Pt₃In deposited on indium arsenide (100) by r²SCAN => interfacial energy γ 0.38 J/m2
TiH2 on SiGe(110) by r²SCAN => interfacial energy γ 1.01 J/m2
vanadium deposited on cadmium telluride (110) by r²SCAN => interfacial energy γ 0.77 J/m2
YRh₅ deposited on gallium arsenide (100) by r²SCAN => interfacial energy γ -0.77 J/m2
nickel disilicide deposited on silicon(110), with segregated Mo by r²SCAN => interfacial energy γ 0.92 J/m2
Y₃Ge₅ deposited on AlGaN₂(101̄0) by r²SCAN => interfacial energy γ 0.72 J/m2
tantalum trialuminide deposited on gallium nitride (0001̄) by r²SCAN => interfacial energy γ -0.25 J/m2
tungsten carbide deposited on InAlP₂(001) by r²SCAN => interfacial energy γ 2.20 J/m2
MoB on AlSb(110) by r²SCAN => interfacial energy γ 1.45 J/m2
MoNi₃ deposited on gallium nitride (0001) by r²SCAN => interfacial energy γ 1.97 J/m2
sodium deposited on zinc sulfide (001) by r²SCAN => interfacial energy γ -2.10 J/m2
WRh₃ deposited on gallium arsenide (100) by r²SCAN => interfacial energy γ 0.60 J/m2